## Ge$_{5}$Si$_{7}$ (space group P3m1)
r2SCAN meta-GGA results
bulk modulus K: 86 GPa

## NaIrSi$_{3}$ (space group I4mm)
SevenNet-0 (machine-learned potential) results
remark: doubtful: it relaxed to a cell whose proportions differ from the given one's by over 8%
bulk modulus K: 99 GPa

## Y$_{3}$GaP$_{4}$ (space group Pm$\bar{3}$m), lattice parameters set to Y$_{3}$InP$_{4}$ values
r2SCAN meta-GGA results
bulk modulus K: 77 GPa

## ordered Mg$_{0.5}$Zn$_{0.5}$O (space group P3m1)
MACE-MPA-0 (machine-learned potential) results
bulk modulus K: 126 GPa

## YSc$_{2}$N$_{3}$ (space group P2/m)
PET-OMAD-S (machine-learned potential) results
bulk modulus K: 187 GPa

## Na (space group I4/mmm)
r²SCAN+SOC results
bulk modulus K: 8 GPa
experimental value: Na (Im-3m): bulk modulus 6.8 GPa (isothermal)

## Sc2InN3 (space group P-3m1)
PET-MAD-S 1.6 (machine-learned potential) results
bulk modulus K: 194 GPa

## CrFe2Co2Ni7 (space group P-4m2)
MACE-MPA-0 (machine-learned potential) results
bulk modulus K: 204 GPa

## GaP (space group P63/mmc), at 1.5 GPa
r²SCAN+rVV10 results
bulk modulus K: 54 GPa
experimental value: GaP (zincblende, F-43m) at ambient pressure: bulk modulus 88.7 GPa

## Ta$_{3}$V$_{3}$Sb$_{2}$ (space group Pmm2)
PET-OMat-S (machine-learned potential) results
bulk modulus K: 161 GPa

## ordered Sn$_{0.25}$Si$_{0.75}$C (space group P$\bar{4}$3m)
DFT-LDA results
bulk modulus K: 205 GPa

## Nb (space group Im-3m)
revPBE results
bulk modulus K: 167 GPa
experimental value: bulk modulus 168 GPa (bcc)

## B$_{4}$P$_{2}$AsSb (space group Pmm2)
GGA-PBEsol results
bulk modulus K: 143 GPa

## ScAlO3 (space group Cc)
MACE-MPA-0 (machine-learned potential) results
bulk modulus K: 92 GPa
experimental value: ScAlO3 (GdFeO3-type perovskite, Pnma): bulk modulus 218 GPa (isothermal, from high-pressure compression)

## Zr$_{6}$NbN$_{7}$ (space group R$\bar{3}$m)
MACE-MPA-0 (machine-learned potential) results
bulk modulus K: 256 GPa

## GeAl$_{2}$Te$_{4}$ (space group R$\bar{3}$m)
DFT-LDA results
bulk modulus K: 39 GPa

## Zr$_{2}$FeNi$_{3}$ (space group R$\bar{3}$m)
EAM (force field) results
bulk modulus K: 162 GPa

## LiCuO (space group Cmme)
GGA-PBE results
bulk modulus K: 65 GPa

## cubic CdF$_{2}$
LDA+U results
bulk modulus K: 128 GPa
experimental value: bulk modulus 105.4 GPa (adiabatic)

## Ga2Al2SbAs3 (space group Amm2)
PET-MAD-S 1.6+D3(BJ) (machine-learned potential) results
bulk modulus K: 65 GPa

## WAsBi (space group Pmn21)
PET-OMAD-S (machine-learned potential) results
bulk modulus K: 110 GPa

## PtMn (space group R$\bar{3}$m)
GGA-PBEsol results
remark: not the ground state
bulk modulus K: 177 GPa

## fcc Ti
TPSS results
bulk modulus K: 113 GPa
experimental value: Ti (P63/mmc): bulk modulus 105.1 GPa (isothermal)

## TiMo$_{3}$N$_{4}$ (space group P2/m)
PET-MAD-S 1.6 (machine-learned potential) results
bulk modulus K: 267 GPa